Simulation summary

We ran LDA on Ti$_{2}$SeS (Imm2, #44) and found that its density of states within about 0.2 eV of the Fermi level is 0.194 states/eV per atom and its mean Fermi velocity is 2.447 10⁵ m/s.

When Cd$_{2}$ZnTe$_{3}$ (I-4m2, #119) ((001) plane strained biaxially by -1%) is calculated with MACE-MPA-0 (machine-learned potential), the energy relative to the unstrained cell is 0.821 meV/atom and the mean in-plane stress, positive in tension is -0.387 GPa.

When Co$_{11}$CuO$_{16}$ (P2/m, #10) is calculated with PBE+U, the largest spin moment on one atom is 2.680 μB.

When CuNb$_{2}$MoCo$_{8}$ (P-4m2, #115) is calculated with PBE, the volume is 12.4 Å³ per atom.

When Pb$_{2}$HfTiO$_{6}$ (P4/mmm, #123) is calculated with HSEsol, the calculated smallest direct gap is 2.767 eV.

We ran vdW-DF on rock-salt AgCl (Fm-3m) (+3% biaxial strain in the (110) plane, other dimensions held) and found that its energy relative to the unstrained cell is 9.188 meV/atom and its mean in-plane stress, positive in tension is 1.869 GPa.

When Ga2PAs (Pm) is calculated with PET-OMat-S (machine-learned potential) (remark: without LO-TO splitting), the highest zone-center phonon frequency is 347 cm⁻¹.

We ran PET-MAD-S 1.6 (machine-learned potential) on Zr3TiN4 (P4/mmm) (+0.75% biaxial strain in the (001) plane) and found that its volume is 11.7 Å³ per atom.

We ran PBEsol on Pt$_{2}$Co$_{2}$SiPd$_{3}$ (Pm, #6) and found that its mean distance from the Pd site to its first shell of neighbours is 2.642 Å.

When NbP (F-43m) is calculated with r2SCAN (remark: doubtful: it includes the strain energy of another functional's geometry), the energy relative to the I41md structure is 909.1 meV/atom.

We ran B3LYP on RbAlH$_{4}$ (I-4m2, #119) and found that its calculated band gap is 5.62 eV.

When MnFe$_{2}$Co$_{2}$ (Fmmm, #69) ((001) plane strained biaxially by -1%) is calculated with PBEsol, the net magnetic moment is 1.76 μB per atom.

We ran PBE+D3(BJ) on Al$_{3}$B$_{3}$N$_{4}$P$_{2}$ (Amm2, #38) and found that its volume is 11.9 Å³ per atom.

We ran PBE on BaPbSr$_{2}$Hf$_{4}$O$_{12}$ (I4/mmm, #139) and found that its calculated band gap is 3.45 eV.

We ran WC on Cd$_{5}$ZnSe$_{6}$ (R3, #146) and found that its volume is 27.4 Å³ per atom.

We ran PBE on TiSiC$_{2}$ (P6$_{3}$mc, #186) and found that its mean electron effective mass is 0.69 electron masses.

When LiSbTe$_{2}$ (R-3m, #166) is calculated with PBEsol, the volume is 27.4 Å³ per atom.

When a free-standing 2D crystal of PtZrTiS$_{6}$ (strained +3% along both in-plane axes) is calculated with HSE06, the electron affinity is 5.11 eV.

When PtZnSn$_{2}$ (P-3m1, #164) is calculated with SevenNet-0 (machine-learned potential), the bulk modulus is 69 GPa.

When CuSn$_{2}$ (I4/mmm, #139) is calculated with PET-OMat-S (machine-learned potential), the formation energy is 0.09 eV per atom.

When a free-standing 2D crystal of Nb$_{2}$Se$_{2}$STe (+1% in-plane uniaxial strain perpendicular to the shortest lattice vector) is calculated with PBEsol, the density of states within about 0.2 eV of the Fermi level is 0.859 states/eV per atom, the energy relative to the unstrained cell is 0.774 meV/atom and the uniaxial stress, positive in tension is 0.836 N/m.

We ran SevenNet-0 (machine-learned potential) on InGaBN$_{3}$ (I4mm, #107) (remark: without LO-TO splitting) and found that its highest zone-center phonon frequency is 1142 cm⁻¹.

We ran r2SCAN on K3ClI2 (P-3m1) and found that its lattice constant a is 4.817 Å, its lattice constant c is 11.86 Å, its density is 2.834 g/cm³, its mean distance to the nearest neighbour is 3.373 Å, its shortest distance from K to its first shell of neighbours is 3.243 Å and its longest distance from K to its first shell of neighbours is 3.505 Å.

We ran rev-vdW-DF2 on SbB$_{3}$N$_{4}$ (P-6m2, #187) (in the unit cell of AlB$_{3}$N$_{4}$) and found that its density of states within about 0.2 eV of the Fermi level is 0.097 states/eV per atom.

We ran PBEsol on Mg$_{2}$Zn$_{3}$S$_{4}$Se (R3m, #160) ((0001) plane strained biaxially by +1.5%) and found that its volume is 21.6 Å³ per atom.

We ran vdW-DF2 on YScInN$_{3}$ (P3m1, #156) (+4.5% shear deformation between [11-20] and [1-100]) (remark: doubtful) and found that its hole mass (harmonic mean over directions) is 0.499 m_e.

When L10 PtZn (P4/mmm, #123) is calculated with RPBE, the bulk modulus is 161 GPa.

We ran PBEsol on Ga$_{3}$Al$_{3}$Sb$_{3}$Bi$_{2}$As (Cm, #8) (under 6 GPa) (remark: doubtful) and found that its mean electron effective mass is 0.16 electron masses.

When Zr$_{4}$Co$_{7}$Ge$_{6}$ (Im-3m, #229) (+1.5% [001] uniaxial strain) is calculated with PBE, the calculated band gap is 0.00 eV.

We ran SCAN on TaNiAl$_{2}$ (I-4m2, #119) (-3% [001] uniaxial strain) and found that its density of states within about 0.2 eV of the Fermi level is 0.742 states/eV per atom and its mean Fermi velocity is 3.302 10⁵ m/s.

We ran HSE06@PBE on Mo$_{4}$SeTe$_{7}$ (P3m1, #156) (+1% [1-100] uniaxial strain) and found that its calculated smallest direct gap is 1.074 eV.

When PbRuO$_{3}$ (R3m, #160) is calculated with PBE (remark: not the ground state), the density is 9.204 g/cm³, the mean distance to the nearest neighbour is 2.091 Å, the lattice constant a is 5.654 Å, the lattice constant c is 6.965 Å and the mean distance from the Ru site to its 6 nearest neighbours is 2.007 Å.